The reaction C4H9S* → C4H9* + S* at a full inhibitor layer of butanethiol (bound by BuSH → C4H9S* + ½ H2; 5.6 per nm²) on bare TiN(100) (1.78 nm² cell) was studied in r2SCAN+rVV10, where its S–C separation at the saddle point for the bond that breaks equals 2.91 Å and its lower bound on the magnitude of the imaginary vibrational frequency at the transition state equals 451 cm^-1.